Simulation summary

| compound | method | result |
|---|---|---|
| I-42d ZnGeP2 (101) on top of F-43m GaAs (110) | r2SCAN+rVV10 | work of separation per unit area 0.877 J/m2; shortest interatomic distance across the interface 2.30 Å; interface dipole Δ 0.407 eV |
| Fm-3m Ca (100) on top of Fm-3m Yb (100) | r2SCAN+rVV10 | work of separation per unit area 1.28 J/m2; shortest interatomic distance across the interface 3.82 Å |